Computed values

| crystal | space group | theory | result |
|---|---|---|---|
| Zr6GeN2Te | Pmmn, #59 | DFT-r2SCAN | bulk modulus 154 GPa |
| Ca2Mg2As2Se | R-3m, #166 | DFT-r2SCAN | formation energy -1.47 eV/atom |